Q: What does PBEsol give for Cr1 Mn1 V4 (P4/mmm) (+2.4% biaxial strain in the (100) plane)?
A: The mean atomic volume is 12.6 A^3/atom.